DFT results

MACE-MPA-0 (machine-learned potential) run on BaNbP2O8 (space group C2/m), +1.5% uniaxial strain along [100] finished: lowest ω_opt(Γ) (< 0 if imaginary) = 11.92 cm⁻¹